Simulation summary

| Formula | Space group | Functional | Result |
|---|---|---|---|
| Mg<sub>2</sub>MnRh<sub>9</sub> | No. 123 | r2SCAN | mean Bader charge (Mg) 1.62 e; mean Bader charge (Mn) 0.94 e; mean Bader charge (Rh) -0.46 e |
| Nb5VRu4 | P4/mmm | r2SCAN | mean Bader charge (Nb) 0.88 e; mean Bader charge (V) 0.27 e; mean Bader charge (Ru) -1.17 e |